Formula  Symmetry  Functional  Shear modulus [GPa]  Young's modulus [GPa]  measured
O$_{9}$Sr$_{4}$Ta$_{2}$  P$\bar{3}$c1, #165  r2SCAN+rVV10  43  115  -
MnCoAl  I4mm  DFT (r2SCAN)  82  209  -
HfCo3B2  P6/mmm  DFT (r2SCAN)  176  434  -
Ag16AuIn15Te24Se8  P1  r2SCAN+rVV10  11  31  -
SSb$_{2}$Sn$_{2}$Te$_{4}$  P$\bar{3}$m1, #164  r2SCAN+rVV10  23  57  -
MnNi15Al4  P4/mmm  DFT (r2SCAN)  101  258  -
ScYZn  Pnma, #62  DFT (r2SCAN)  39  97  -
rock-salt CaO  Fm-3m  r2SCAN+rVV10  84  204  shear modulus 76.1 GPa (polycrystal, 298 K), Young's modulus 200 GPa (ceramic)
As$_{5}$ClSr$_{8}$  I$\bar{4}$, #82  r2SCAN+rVV10  24  59  -
Ba$_{8}$F$_{32}$MgNi$_{7}$  P1, #1  r2SCAN+U  31  80  -
ikunolite (Bi$_{4}$S$_{3}$)  -  r2SCAN+D4  15  38  -
Ru$_{63}$Sn  Fmm2, #42  DFT (r2SCAN)  199  498  -
ErMoC2  Pnma  DFT (r2SCAN)  118  298  -
BiO$_{3}$Zn  R3, #146  r2SCAN+rVV10  38  104  -
BaSe$_{2}$  C2/c, #15  r2SCAN+rVV10  13  35  -
Ir$_{3}$Mg$_{2}$Ti  Cmmm, #65  DFT (r2SCAN)  100  255  -
KSbSn  P6$_{3}$mc, #186  r2SCAN+rVV10  16  40  -
BPt$_{2}$Tm  P6$_{2}$22, #180  DFT (r2SCAN)  56  153  -
Cl$_{4}$CrCs$_{2}$  I4/mmm, #139  DFT (r2SCAN)  8  21  -
B$_{2}$O$_{6}$Rb$_{3}$Y  Pnnm, #58  DFT (r2SCAN)  33  87  -
Cl$_{6}$Mg  C2/m, #12  r2SCAN+rVV10  8  21  -
In16Nb15MoO48  P1  r2SCAN+rVV10  22  54  -
Rh$_{2}$Si  I4/mcm, #140  DFT (r2SCAN)  64  177  -
BaMn2O4  P21/m  r2SCAN+rVV10  41  109  -